First-principles data

- monoclinic BiSbTe3 [No. 10], C(Bi), ordered phase of the alloy: DD-RSH-CAM distance from the C atom to its nearest neighbour, Te (charge +1) 2.06 Å, displacement of the C atom from the lattice site (charge +1) 1.32 Å, distance from the C atom to its nearest neighbour, Te (charge 0) 2.09 Å, displacement of the C atom from the lattice site (charge 0) 1.29 Å, distance from the C atom to its nearest neighbour, Te (charge -1) 2.24 Å, displacement of the C atom from the lattice site (charge -1) 0.54 Å